DFT results

With hybrid DFT (HSE06), we obtain for Ge,Ti-codoped polar orthorhombic ZrO2 (Pca2₁) with 6.25% Ge and 6.25% Ti on the cation sites (fully relaxed Zr28Ge2Ti2O64 supercell, one special quasi-random structure) (remark: not checked against measurements; the polar phase is strongly distorted; uncertain, as one strain is very soft) a Hill bulk modulus of 153 GPa and a Hill shear modulus of 62 GPa.